{"formula": "SrAuSbTe3", "sg": "P21/m", "xc": "MACE-MPA-0 (machine-learned potential)", "bulk modulus K [GPa]": 25}
{"formula": "BaSrMg₄", "sg": "F4̄3m", "case": "neutral Sr self-interstitial, supercell size: 24 atoms, reference: pure elements", "xc": "SCAN+rVV10", "remark": "doubtful: it includes the strain energy of another functional's geometry", "E_form [eV]": 2.2}